DFT results

At the HSE06-D3(BJ)//r²SCAN+rVV10 level, the reaction TiCl3* → TiCl2* + Cl* (further dissociation; following TiCl4 → TiCl3* + Cl*; the grafted Ti is bonded to two O of the surface) on bare wurtzite ZnO(10-10) (1.34 nm² cell) (remark: not checked against measurements) shows a reaction energy of -0.74 eV and a reaction energy to the product at the most stable site found of -1.09 eV.

At the RPBE//rev-vdW-DF2 level, the reaction Ti(C6H6)2* → Ti(cyclo[CCHCHCHCHCH])(C6H6)* + H* on N/Ti-terminated TiN(100) (remark: this method puts whole depositions too far uphill) shows a reaction energy at infinite separation of the adsorbed species of 0.66 eV.

According to rev-vdW-DF2, the reaction Al(hfac)(CH3)2* → Al(hfac)(CH3)* + CH3* on Al/Cu-terminated η2-CuAl(001) (axes b < c < a) (hfac: hexafluoroacetylacetonate) (remark: this method puts whole depositions too far uphill) has a reaction energy at infinite separation of the adsorbed species of -0.59 eV.

According to r²SCAN+rVV10//rev-vdW-DF2, H$_{2}$O* → OH* + H* on Ru(0001) with 0.6 p-cymene molecules per nm² preadsorbed (1.59 nm² cell, cymene: p-cymene) (remark: not checked against measurements) has a reaction energy at infinite separation of the adsorbed species of -0.54 eV.

At the r²SCAN+rVV10//rev-vdW-DF2 level, the reaction H2* → 2 H* on Si-terminated tetragonal WSi2(112) precovered with 14.5 Si per nm² (1.24 nm² cell) (remark: not checked against measurements; the surface itself rearranges; the layer rearranges into a lower form than its reference; an adsorbed state may be short-lived; the search may have missed a lower arrangement of the layer) shows a reaction energy at infinite separation of the adsorbed species of -1.30 eV.

At the rev-vdW-DF2//r²SCAN+rVV10 level, the reaction AlMe3 → AlMe2* + Me* (dissociative adsorption) on bare β-Si3N4(0001) (simulation box cross-sectional area: 1.50 nm2) (remark: not checked against measurements; other bonds change too) shows an E(product) − E(separated reactants) of -5.79 eV.

At the rev-vdW-DF2 level, the splitting of adsorbed SiH$_{2}$I into adsorbed SiHI and one hydrogen adatom on the silicon-terminated (210) face of HfSi (axis lengths b < c < a) (remark: not checked against measurements) shows a reaction energy at infinite separation of the adsorbed species of 0.04 eV.

According to RPBE//rev-vdW-DF2, the reaction AlCpI* → AlI* + (Cp)* on Al/Cu-terminated θ-CuAl2(101) (remark: this method puts whole depositions too far uphill) has a reaction energy at infinite separation of the adsorbed species of -0.15 eV.

At the HSE06-D3(BJ)//r²SCAN+rVV10 level, the etch step (*Ge)(*GeH)2GeBr + Br2(g) → (*Ge)(*GeH)GeBr2 + *GeHBr (Br2 breaking the Ge-Ge chain bond) on Ge(110) with a full layer of H, one on each top Ge atom (periodic surface cell, 1.36 nm² in area) (remark: not checked against measurements) shows a product energy relative to the isolated reactants, at the most favourable site found of -0.42 eV.

At the RPBE//rev-vdW-DF2 level, the splitting of surface-bound NH into hydrogen and nitrogen adatoms on the (211) face of iridium already carrying 9.1 NH per square nanometer (slab area 1.09 × 10⁻¹⁴ cm² per cell) (remark: not checked against measurements; the layer rearranges into a higher form than its reference, and a lower one may exist) shows a reaction energy at infinite separation of the adsorbed species of 0.43 eV.

According to RPBE//r²SCAN+rVV10, the reaction C5H5* + H* → CpH (ligand's removal by adsorbed hydrogen; following CpH → C5H5* + H*) on bare Pt(111) (1.07 nm² cell) (remark: not checked against measurements; its electronic state is in doubt) has a net reaction energy to the desorbed, separated products of 0.66 eV, a reaction energy, final state = products on the surface before desorption of -0.06 eV and a desorption energy of the gaseous product of 0.73 eV.

At the RPBE//rev-vdW-DF2 level, the reaction Al(dmap)(CH3)* → Al(dmap)* + CH3* on Al-terminated NiAl(100) (dmap: 1-dimethylamino-2-propoxide) (remark: this method puts whole depositions too far uphill) shows a reaction energy at infinite separation of the adsorbed species of -0.46 eV.

According to r²SCAN+rVV10//rev-vdW-DF2, bond scission in SiCl$_{2}$* yielding SiCl* + Cl* on Si-terminated Mo$_{3}$Si(110) after adsorption of an additional 14.8 Si atoms nm⁻² (slab area 1.35 × 10⁻¹⁴ cm² per cell) (remark: not checked against measurements; an adsorbed state may be short-lived; the surface itself rearranges; the layer rearranges into a higher form than its reference, and a lower one may exist; the layer has a lower arrangement that the search missed) has a reaction energy at infinite separation of the adsorbed species of 0.05 eV.

At the rev-vdW-DF2 level, the dissociation of adsorbed CH$_{3}$CH into adsorbed CH$_{2}$CH and H on Si/Ti-terminated C54 TiSi$_{2}$(131) (a < b < c setting) (remark: not checked against measurements) shows a reaction energy at infinite separation of the adsorbed species of 0.23 eV.

According to RPBE//rev-vdW-DF2, the reaction cyclo[C(CH2)CCHCHCH]* → cyclo[CCCHCHCH]* + CH2* on Si-terminated ZrSi2(021) (axes c < a < b) (remark: not checked against measurements) has a reaction energy at infinite separation of the adsorbed species of 0.10 eV.

According to r²SCAN+rVV10, the reaction Si-N + CH3OH → Si-OCH3 + H-N of one molecule with one Si-N bond in amorphous SiBCN containing 8 atomic percent hydrogen (modeled as Si$_{28}$B$_{24}$N$_{54}$C$_{8}$H$_{10}$) (average of 3 typical bonds) (remark: this method missed its lab check on reaction energies; the glass is a bond-switching model; this glass's gap and easiest reactions may be those of defects; many such bonds gave no path; at some sites the attacked bond doesn't fully break) has an energy change on reaction, starting from the free gas and the gas-free glass (negative when favoured) of 1.62 eV.